Computed values

GGA-PBEsol predicts that ordered Zn₁.₅Cd₀.₅As₂O₇ (P1) (remark: doubtful: the cell and its end members may not have kept one structure) has a ΔH_mix relative to Zn₂As₂O₇ (C2/c) and Cd₂As₂O₇ (C2/c) of 2.350 meV per atom.
r²SCAN+rVV10 gives ZnCdAs₂O₇ (Cc) (remark: doubtful: the cell and its end members may not have kept one structure) a ΔH_mix relative to Zn₂As₂O₇ (C2/c) and Cd₂As₂O₇ (C2/c) of 7.752 meV per atom.
HSE predicts that ordered Zn₀.₅Cd₁.₅As₂O₇ (C2) (remark: doubtful: the cell and its end members may not have kept one structure) has a ΔH_mix relative to Zn₂As₂O₇ (C2/c) and Cd₂As₂O₇ (C2/c) of 5.043 meV per atom.